First-principles data

r2SCAN predicts that monoclinic K2Fe2AlGaH12 in C2, No. 5 (+3% biaxial strain parallel to (001)) has a strain-induced change in total energy of 4.707 meV atom⁻¹ and a mean in-plane stress (negative in compression) of 2.510 GPa.

mBEEF gives tetragonal Mg5Pd4Pt in P4/mmm, No. 123 (strained +2.25% in shear between [100] and [001]) a strain-induced change in total energy of 1.956 meV atom⁻¹ and a tangential stress of 1.815 GPa.

PET-MAD-S 1.6 (machine-learned potential) gives monoclinic Pb2Zr3O8 in C2/m, No. 12 (+0.5% biaxial strain parallel to (010)) a strain-induced change in total energy of 0.289 meV atom⁻¹ and a mean in-plane stress (negative in compression) of 0.572 GPa.

r2SCAN predicts that orthorhombic ordered Sn0.1Ge0.3Si0.6 in Imm2, No. 44 (strained +2.25% in shear between [001] and [010]) has a strain-induced change in total energy of 2.386 meV atom⁻¹ and a tangential stress of 1.534 GPa.